Computed values

## Mg6S5Se (P3m1), +2% biaxial strain in the (10-10) plane, other dimensions held
PBEsol results
electron effective mass m*: 0.24 mₑ